When Va<sub>O</sub>[0] in V<sub>4</sub>Mo<sub>2</sub>O<sub>13</sub> in C2/m (O-rich) is calculated with r2SCAN+U, the formation enthalpy is 2.5 eV. When a neutral O vacancy in LiBa3Ru2O9 in Cmcm (O-rich) is calculated with r2SCAN, the formation enthalpy is 1.9 eV. When a neutral Ag vacancy in Tl3AgTe2 in P21/c (Ag-rich) is calculated with r2SCAN+rVV10, the formation enthalpy is 0.5 eV. We ran r2SCAN on V<sub>Ag</sub>[0] in Ag<sub>2</sub>PbGeS<sub>4</sub> in Ama2 (Ag-rich) and found that its formation enthalpy is 0.6 eV.